DFT results

We ran r²SCAN on TaLuO₄ in Cmc2₁ (+2% uniaxial strain along [001]) and found that its hole conductivity effective mass (directional harmonic mean) is 1.927 m₀, its elastic strain energy is 3.356 meV per atom and its σ (uniaxial, tension positive) is 4.432 GPa.